Computed values

Q: What does LAK on r²SCAN geometries give for rutile GeO2 (P42/mnm) with Cl on 1.04% of the O sites (7.5×10²⁰ cm⁻³) (periodic array of neutral dopants, at the undoped r2SCAN lattice, no spin-orbit coupling) (remark: the same calculation in HSE06 missed its lab check)?
A: The rise of the absorption edge (undoped host with as many electrons in rigid bands) is 1.024 eV, the optical effective mass (undoped host with as many electrons in rigid bands) is 0.415 m_e and the unscreened plasma energy (undoped host with as many electrons in rigid bands) is 1.57 eV.

Task: estimate the r²SCAN on r²SCAN+rVV10 geometries result for Al impurity replacing Zr at the 180° DW on (100) in the polar o-phase (Pca2_1) of ZrO$_2$ (tetragonal mode preserved across the wall, polar layers in registry, charge state -1, defect at (0, 0, 0) in the nonpolar parent cell, one defect per 51 Å² of wall) (remark: not checked against measurements; uncorrected for its images' field, which can attract the wall).
Answer: size of its energy difference between the two domains 0.009 eV

Task: estimate the r²SCAN ΔSCF on r²SCAN+rVV10 geometries result for a Si atom (in a molecule with no bond to the surface; bonded to N and 3 C) of intact adsorbed SiMe3(NEt2) on am-Al$_2$O$_3$ with a surface OH concentration of 7.2 per nm² (θ = 0.90 nm⁻²) (remark: not checked against measurements; one small patch, and a learned potential made the glass; the surface is metastable, as it has a lower form).
Answer: core-level Si 2p3/2 binding-energy shift (relative to Si bonded to N and 3 C in gaseous SiMe3(NEt2)) -0.08 eV, initial-state part of the Si 2p3/2 shift (relative to Si bonded to N and 3 C in gaseous SiMe3(NEt2)) 0.67 eV and final-state (screening) part of the Si 2p3/2 shift (relative to Si bonded to N and 3 C in gaseous SiMe3(NEt2)) -0.75 eV

Task: estimate the ωB97M-V//r²SCAN+rVV10 result for the reaction O-SnMe3* + H2O → O-SnMe2(OH)* + CH4 (co-reactant's ligand exchange; following O-H* + SnMe4 → O-SnMe3* + CH4; the grafted Sn is bonded to one O of the surface) on hydroxylated bixbyite In2O3(111), with 3.4 bridging OH per nm² (1.78 nm² cell) (remark: not checked against measurements).
Answer: adsorption energy before reaction (negative if bound) -1.01 eV, reaction energy (from the separated reactants to the separated products) -0.66 eV, reaction energy (from the separated reactants to the separated products, at the best site found) -0.99 eV, reaction energy (from the separated reactants to the adsorbed products, before desorption) -0.98 eV and desorption energy of the gaseous product 0.32 eV

Task: estimate the ωB97M-V//ωB97X-D3(BJ) result for the gas-phase proton-transfer reaction In(CH$_3$)(OH)$_2$ + H$_2$O → In(OH)$_3$ + CH$_4$.
Answer: reaction enthalpy at 298 K -29.7 kJ/mol, Gibbs energy of reaction at 100 °C and 1 bar -20.9 kJ/mol, Gibbs energy of reaction at 200 °C and 1 bar -18.8 kJ/mol, Gibbs energy of reaction at 300 °C and 1 bar -16.7 kJ/mol and Gibbs energy of reaction at 400 °C and 1 bar -14.6 kJ/mol

Q: What does r²SCAN+rVV10 give for XeF2 adsorbed on a free monolayer of WS2 (coverage 0.72 per nm², intact) (remark: not checked against measurements)?
A: The adsorption energy (negative if bound) is -0.27 eV.

Q: What does LAK on r²SCAN geometries give for an O atom (bonded to 1 In, 1 Ga and 2 Zn; 3.59 Å from the defect) at an O vacancy holding two H (charge 0; as two H on metals; the missing O was bonded to 3 In and 1 Ga; nearest metals In at 2.1 Å, Ga at 2.2 Å, In at 2.4 Å, In at 2.4 Å and Ga at 3.7 Å) in a-In–Ga–Zn–O with cation ratio In:Ga:Zn = 3:2:1 (remark: such values missed their lab check; a learned potential made the glass; the sign means little, as η is near 1)?
A: The quadrupole coupling C_Q of ¹⁷O is -2.85 MHz.

Task: estimate the rev-vdW-DF2 result for an ordered monolayer of the carboxylic acid C7HF5O2 (R-COOH → RCOO* + ½ H2, R = pentafluorophenyl) on adsorbate-free Ag(111) surface (1-molecule cell, 2.78 molecules/nm²) (remark: this kind of calculation missed its lab check; such tilts were far too large).
Answer: tilt of the tails from the surface normal 48 degrees

Q: What does r²SCAN ΔSCF give for an O atom (of a hydroxyl; neighbours Ga at 1.86 Å (which has 4 O), Zn at 2.16 Å (4 O), Zn at 2.20 Å (4 O); H at 1.046 Å; 1.05 Å from the defect) at interstitial H (charge -1; as a hydroxyl; nearest metals Ga at 2.3 Å, Zn at 2.4 Å, Zn at 2.6 Å, Zn at 2.7 Å and Zn at 2.9 Å) in a-Ga-Zn-O (cation ratio Ga:Zn = 1:1) (remark: a learned potential made the glass; metals trap two of the electrons; without the cell's charged background, about 0.2 eV higher per unit of positive charge)?
A: The core-level O 1s binding-energy shift (relative to its element's mean in the defect-free film) is 1.06 eV.

Task: estimate the rev-vdW-DF2 result for AlH3(N(CH3)3) adsorbed on Al/Ir-terminated IrAl(110) precovered with 6.8 Cl per nm² (surface cell area 1.02 nm²) (remark: it may split as it lands).
Answer: shortest bond from adsorbate Al to surface Ir 2.50 Å, shortest bond from adsorbate Al to surface Al 2.53 Å, shortest bond from adsorbate H to surface Al 1.82 Å, shortest bond from adsorbate H to surface Ir 1.65 Å, Al-N bond length within the adsorbate 2.01 Å and C-N bond length within the adsorbate 1.50 Å

Task: estimate the ωB97X-D3(BJ) result for the product complex of the gas-phase protolysis Rh(EtCp)(cod) + CH3OH → Rh(CH3O)(cod) + EtCpH (singlet; EtCpH: 1-ethylcyclopentadiene, cod: 1,5-cyclooctadiene).
Answer: Rh-C distance (bond that the reaction breaks) 2.42 Å, Rh-C Mayer bond order (bond that the reaction breaks) 0.61, H-O distance (bond that the reaction breaks) 4.50 Å, H-O Mayer bond order (bond that the reaction breaks) 0.00, Rh-O distance (bond that the reaction forms) 1.98 Å and Rh-O Mayer bond order (bond that the reaction forms) 0.57

Task: estimate the r²SCAN+rVV10 result for the reaction Al(C2H5)* + F* + Zn(C2H5)2(g) → Al(C2H5)2* + ZnF(C2H5)(g) at a top Al atom (originally bonded to 6 F) on six-coordinate site of α-AlF$_3$(01-12) (1.92 nm² surface cell) (remark: not checked against measurements; a state may be metastable).
Answer: reaction energy of the ligand's uptake 2.16 eV

Q: What does HSE06 on r²SCAN geometries give for an O atom (bonded to 4 In at 2.05 to 2.32 Å) in a-In-Zn-O (cation ratio In:Zn = 5:1) (no defects, quench #4) (remark: such values missed their lab check; a learned potential made the glass)?
A: The quadrupole coupling C_Q of ¹⁷O is -2.97 MHz.

Task: estimate the LAK on r²SCAN geometries result for an O atom (bonded to 2 In and 1 Ga; 3.52 Å from the defect) at interstitial H (charge +1; as a hydroxyl; nearest metals Zn at 2.2 Å, In at 2.4 Å, In at 2.6 Å, Ga at 2.6 Å and In at 2.9 Å) in a-In–Ga–Zn–O with cation ratio In:Ga:Zn = 3:1:1 (remark: such values missed their lab check; a learned potential made the glass).
Answer: quadrupole coupling C_Q of ¹⁷O 3.19 MHz

Q: What does optB86b-vdW on r²SCAN geometries give for Sc migration by the vacancy mechanism in RuAl (Pm-3m) (starting from Sc on Ru's site and a vacancy of Ru, whose lowest pair has Sc moved to Al's site, rich limits set by the pure elements or spontaneous vacancies, ignoring other compounds) (remark: the same calculation in r2SCAN missed its lab check; an upper bound; diffusion in real samples may be far faster)?
A: The activation energy of diffusion with equilibrium vacancies (Ru-rich) is 3.71 eV and the activation energy of diffusion with equilibrium vacancies (Al-rich) is 2.45 eV.

Task: estimate the DD-r²SCAN result for a substitutional vanadium impurity at the Al site in AlN (lowest-energy configuration for each charge state) (remark: not checked against measurements).
Answer: lowest principal value of the elastic dipole (positive if it expands the crystal) (charge +1, Fermi level at the valence band top) -1.0 eV, middle principal value of the elastic dipole (positive if it expands the crystal) (charge +1, Fermi level at the valence band top) 0.2 eV and highest principal value of the elastic dipole (positive if it expands the crystal) (charge +1, Fermi level at the valence band top) 6.2 eV

Task: estimate the binary-encounter-Bethe (BEB) theory on G0W0 levels//ωB97X-D3(BJ) result for gaseous Mg(OEt)2 (name: diethoxomagnesium) (remark: not checked against measurements).
Answer: total electron-impact ionization cross section at 10 eV 0.0684 Å², total electron-impact ionization cross section at 12 eV 0.885 Å², total electron-impact ionization cross section at 15 eV 2.67 Å², total electron-impact ionization cross section at 20 eV 6.72 Å², total electron-impact ionization cross section at 30 eV 12.6 Å² and total electron-impact ionization cross section at 50 eV 17.4 Å²

Q: What does rev-vdW-DF2 give for the reaction Ru(CH2CHCHCH2)(PhEt)* → Ru(CH2CHCHCH2)* + PhEt* on Ru(10-15) precovered with 1.2 PhEt per nm² (1.69 nm² cell, PhEt: ethylbenzene) (remark: this method missed its lab check on clean surfaces' barriers; the barrier may be too high, as the path starts above the reactants' lowest state; the saddle has no imaginary mode on a rigid slab)?
A: The energy of the transition state relative to the gas-phase reactant is -4.01 eV.

Q: What does r²SCAN+rVV10 give for a gain peak (mostly the antisymmetric C-H stretch of CH3 bonded to N; the lower in wavenumber of 2 such) in the infrared difference spectrum (after less before, reacting groups only, field normal to the surface, 20 cm-1 line width) of the step SiMe3* → SiMe2* + Me* (earlier: SiMe3(NMe2) dissociates at its bond to NMe2) on bare Al(111) (1.1 nm² cell) (remark: such values missed their lab check in r2SCAN+rVV10; the product may have lower forms)?
A: The harmonic wavenumber is 3032 cm-1.

Q: What does r2SCAN give for an O atom (bonded to 4 In; 3.06 Å from the defect) at an O vacancy holding one H (charge -1; as H on metal; the missing O was bonded to 2 In and 2 Zn; nearest metals In at 1.7 Å, In at 2.0 Å, Zn at 2.3 Å, Zn at 2.9 Å and Ga at 3.6 Å) in a-In–Ga–Zn–O with cation ratio In:Ga:Zn = 5:1:3 (remark: not checked against measurements; a learned potential made the glass; it may ionize in a larger cell; metals trap two of the electrons, and in HSE06 such forms are almost never as stable as charge +1; without the cell's charged background, about 0.2 eV higher per unit of positive charge; with the core hole its sign may differ)?
A: The initial-state O 1s binding-energy shift (relative to its element's mean in the defect-free film) is 0.23 eV and the initial-state O 1s binding-energy shift (relative to the same atom without the defect) is 0.02 eV.

Q: What does HSE06 on r²SCAN geometries give for an O atom (bonded to 1 In and 3 Zn; 3.95 Å from the defect) at interstitial H (charge -1; as a hydroxyl; nearest metals Zn at 2.7 Å, In at 2.7 Å, Zn at 2.8 Å, Zn at 3.1 Å and Zn at 3.1 Å) in amorphous In-Zn oxide (In:Zn = 1:2) (remark: such values missed their lab check; a learned potential made the glass; it may ionize in a larger cell; metals trap two of the electrons, and in HSE06 such forms are almost never as stable as charge +1; includes a lasting rearrangement of the glass)?
A: The quadrupole coupling C_Q of ¹⁷O is -2.00 MHz.

Task: estimate the PBEsol result for diffusion of the interstitial F along the (112)[1-10] symmetric tilt grain boundary in C11b WSi2 (remark: not checked against measurements).
Answer: migration barrier (along [1-10]) 1.63 eV, migration barrier (along [11-1]) 1.76 eV, migration barrier in the easiest direction minus the bulk's 1.33 eV and migration barrier in the easiest direction minus the bulk's, plus the segregation energy -2.06 eV

Q: What does ωB97M-V/C-PCM//B3LYP-D4 give for the aqueous-phase Si-Si bond-breaking reaction of HF with SiF$_3$-Si(SiH$_3$)$_2$GeH$_3$ (a model compound for SiGe) (3 added explicit waters, c(etchant) = 1 mol/L, along the associative path) (remark: this method missed its lab check)?
A: The Gibbs energy of the reactant complex relative to the separated reactants (25 °C) is 38.7 kJ/mol, the Gibbs energy of the first intermediate relative to the separated reactants (adduct, 25 °C) is 27.5 kJ/mol, the Gibbs energy of the second transition state relative to the separated reactants (Si-O forms, 25 °C) is 67.5 kJ/mol, the Gibbs energy of the second intermediate relative to the separated reactants (adduct, 25 °C) is 55.7 kJ/mol, the Gibbs energy of the third transition state relative to the separated reactants (Si-Si breaks and H transfer, 25 °C) is 112.9 kJ/mol and the Gibbs energy of the product complex relative to the separated reactants (25 °C) is -74.8 kJ/mol.

Q: What does HISS give for C at a substitutional site next to a Cl interstitial defect (C$_{\mathrm{Si}}$–Cl$_{\mathrm{i}}$) in Si (net spin moment: 0 μB for charge +1, 1 μB for charge 0)?
A: The mass-weighted displacement ΔQ between the charge states (+1/0) is 1.78 amu^½ Å and the largest displacement of an atom between the charge states (+1/0) is 0.23 Å.